DFT results

LiBSe2 [I-42d], temperature: 300, grain: 20, mass of: Li, mass: 2.0 by Boltzmann equation in r²SCAN+rVV10, with Li's mass set to 2 => mean lattice thermal conductivity at 300 K by the Boltzmann equation in r2SCAN, with one element's mass changed 11.72 W/(m K), lattice thermal conductivity in its best direction at 300 K by the Boltzmann equation in r2SCAN, with one element's mass changed 12.84 W/(m K), lattice thermal conductivity in its worst direction at 300 K by the Boltzmann equation in r2SCAN, with one element's mass changed 11.15 W/(m K), ratio of the best direction's lattice thermal conductivity to the worst's at 300 K by the Boltzmann equation in r2SCAN, with one element's mass changed 1.15, mean lattice thermal conductivity with one isotope of each element at 300 K by the Boltzmann equation in r2SCAN, with one element's mass changed 12.41 W/(m K), mean width of the phonons, as a share of their frequency, at 300 K by the Boltzmann equation in r2SCAN, with one element's mass changed 1.10 %
SnGe4Te5 [Cm] by hybrid DFT (HSE06) => calculated band gap 0.57 eV